Crystal & Symmetry & Case & Theory & Result \\
\hline
Zn6Ir3Mg2 & - & (100) slab, about 9 Å thick (on the ordered crystal's own axes) & LDA & work function 3.55 eV \\
Ga2Al2BP5 & Cm & - & WC & strong-absorption edge at α = 10 × 10⁴ cm⁻¹ 2.953 eV; reflectance (589 nm) 32.58 %; index of refraction at 589 nm 3.659; extinction coefficient at 589 nm 0.062; index of refraction at 193 nm 1.285; extinction coefficient at 193 nm 2.851 \\
hexagonal β-CuCNS & - & In-on-Cu substitution, 1 in 18 & r2SCAN & ⟨dNN⟩ at the dopant site 2.467 angstrom; per-atom volume change ΔV/V0 1.761 % \\
wolframite-type InVO4 & P2/c & - & B1WC & calculated band gap Eg 3.01 eV \\